{"formula": "Fe7Ir intermetallic", "sg": "P4/mmm, #123", "case": "(101) surface plane, top layer half a plane of Fe, then 2 Fe and FeIr", "xc": "r2SCAN", "workfunction [eV]": 3.89}
{"formula": "Sc11Si10 (scandium silicide)", "sg": "I4/mmm, #139", "case": "(001) surface plane, top layer Sc4Si8, then 4 Sc", "xc": "r2SCAN", "workfunction [eV]": 4.24}
{"formula": "Zr6ZnSn", "sg": "Pm-3", "case": "(110) surface, ending in half a plane of Zr over 2 Zr and 2 Zr", "xc": "r2SCAN", "workfunction [eV]": 3.44}
{"formula": "Sr2Pd", "sg": "Pnma", "case": "(101) surface, ending in Sr over Pd", "xc": "r2SCAN", "workfunction [eV]": 2.51}